| formula | case | method | remark | log10 of the forward rate coefficient in s⁻¹ at 250 °C |
|---|---|---|---|---|
| bare C54-TiSi2(001) | reaction C2H5O* → C2H5* + O* at a full inhibitor layer of ethanol (bound by EtOH → C2H5O* + H*; 5.1 per nm²), 1.57 nm² cell | transition-state theory on rev-vdW-DF2//r2SCAN+rVV10 | r2SCAN+rVV10 missed its lab check on layers' densities and losses; a lower path may exist; other bonds change too; the slab has a lower form; with estimated vibrations | -1.7 |
| clean molybdenum (110) surface | reaction C2H5O* → C2H4 + OH* at a full inhibitor layer of ethanol (bound by EtOH → C2H5O* + ½ H2; 5.9 per nm²), slab cell with a surface area of 1.54 nm² | transition-state theory on optB88-vdW//r2SCAN+rVV10 | r2SCAN+rVV10 missed its lab check on layers' densities and losses; the reference surface relaxed to a lower form; with estimated vibrations | 4.5 |
| bare TiN(100) slab | reaction C2H5S* → C2H4 + S* + H* at a full inhibitor layer of ethanethiol (bound by EtSH → C2H5S* + ½ H2; 5.0 per nm²), slab cell with a surface area of 1.78 nm² | transition-state theory on rev-vdW-DF2//r2SCAN+rVV10 | r2SCAN+rVV10 missed its lab check on layers' densities and losses; with estimated vibrations | -8.1 |